[DFT-r2SCAN] rhombohedral Pd₈AuSn₆ (space group R3̄, no. 148): ρλ along the worst axis = 14.5 ×10⁻¹⁶ Ω m²
[DFT-r2SCAN] rhombohedral Sc₃HfPd₄ (space group R3̄m, no. 166): position of the reflectivity dip = 440 nm, R at the reflectance dip = 21 %
[r2SCAN+rVV10] CoS6F2 (space group P-1): density-of-states mass of conduction electrons = 14 m0, CB effective density of states at 300 K = 1.3e+21 per cm³, splitting between the lowest CB and the next like-spin CB = 0.35 eV, mh* = 3.1 m0, density of states effective mass of holes = 4.7 m0, VB effective density of states at 300 K = 2.5e+20 per cm³
[r2SCAN+rVV10] monoclinic Cs₂CaThS₄ (space group P2/m, no. 10): calcium electric field gradient (Vzz) = 1.22 ×10²¹ V/m², quadrupole asymmetry parameter for calcium = 0.19, magnitude of the Ca quadrupole coupling constant = 1.20 MHz, highest-frequency Ca NQR line = 0.257 MHz, thorium electric field gradient (Vzz) = 21.1 ×10²¹ V/m², quadrupole asymmetry parameter for thorium = 0.70
[DFT-r2SCAN] rhombohedral V₂PtN (space group R3̄m, no. 166): net magnetization = 0.0 μ_B/atom
[DFT-r2SCAN] rhombohedral Ca₂Mg₃Pd (space group R3̄m, no. 166): nearest-neighbour bond length d(Mg–Pd) = 2.94 Å, nearest-neighbour bond length d(Ca–Mg) = 3.40 Å
[r2SCAN + spin-orbit coupling] hexagonal CoPd₃ (space group P6₃/mmc, no. 194): MAE per unit volume = 1.37 MJ/m³, magnetocrystalline anisotropy energy = 0.49 meV per magnetic atom, anisotropy field = 5.5 T, magnetic hardness parameter = 2.08, upper bound on (BH)_max = 80 kJ/m³, spin part of the magnetisation = 0.63 T; vs experiment: Co0.25Pd0.75 (alloy, Fm-3m): magnetic anisotropy constant = 0.07 MJ/m³ (perpendicular film anisotropy Ku = MsHk/2, 50 nm sputtered film on MgO seed, nominal composition, approximate); CoPd3 (phase not stated): saturation moment per atom = 0.84 μB
[DFT-r2SCAN] TbGa (space group Cmcm): gallium electric field gradient (Vzz) = 3.38 ×10²¹ V/m², quadrupole asymmetry parameter for gallium = 0.92, magnitude of the Ga quadrupole coupling constant = 14.0 MHz, highest-frequency Ga NQR line = 7.93 MHz
[DFT-r2SCAN] rhombohedral SrNiIr₂Ga₄ (space group R3̄m, no. 166): Re εr at 633 nm wavelength = -7.2, imaginary permittivity ε″ at 633 nm = 19
[DFT-r2SCAN] monoclinic SrPd₃As₂ (space group C2/m, no. 12): nearest-neighbour bond length d(Pd–As) = 2.43 Å, nearest-neighbour bond length d(Sr–As) = 3.12 Å, nearest-neighbour bond length d(Sr–Pd) = 3.15 Å
[DFT-r2SCAN] tetragonal Mg₅Ga₄Sn (space group P4/mmm, no. 123), 119Sn Mössbauer effect: Sn Mössbauer isomer shift with respect to CaSnO₃ or SnO₂ = 2.38 mm/s, Sn Mössbauer ΔEQ = 0.62 mm/s, tin electric field gradient (Vzz) = -7.46 ×10²¹ V/m², quadrupole asymmetry parameter for tin = 0.00
[r2SCAN shifted to the HSE06 gap] ZrP2O7 (space group Pa-3): direct-transition absorption onset at α = 10 × 10⁴ cm⁻¹ = 6.84 eV, α_dir(589 nm) = 0.00 per μm, ideal solar conversion efficiency of a 0.5 micron thick PV cell without phonon-assisted absorption = 0.0 %
[DFT-r2SCAN] rhombohedral Sc₄MgRh₂Zn (space group R3̄m, no. 166): unscreened plasma frequency = 3.83 eV, √⟨v_F²⟩ = 4.07 ×10⁵ m/s, λ × ρ0 = 14.2 ×10⁻¹⁶ Ω m², minimum plasma energy ħω_p = 3.61 eV, highest plasma frequency ωp in any direction = 3.94 eV, product of resistivity and electron mean free path along the most favourable axis = 13.4 ×10⁻¹⁶ Ω m²
[DFT-r2SCAN] orthorhombic BaSn₂O₃ (space group Pnn2, no. 34): mh* (∥ c) = 0.44 m0, mh* along b = 0.90 m0, effective hole mass parallel to a = 2.7 m0
[DFT-r2SCAN] Hf5P6 (space group C2/m): Fermi-level density of states = 0.29 per eV per atom
[r2SCAN+rVV10 shifted to the HSE06 gap] monoclinic Tl₂PrPmSe₄ (space group P2/m, no. 10) (remark: 4f levels left out): calculated energy difference ΔE (absorption onset minus band gap) = 1.02 eV, direct-transition absorption onset at α = 10 × 10⁴ cm⁻¹ = 3.40 eV, α_dir(589 nm) = 0.0055 per μm, ideal solar conversion efficiency of a 0.5 micron thick PV cell without phonon-assisted absorption = 5.7 %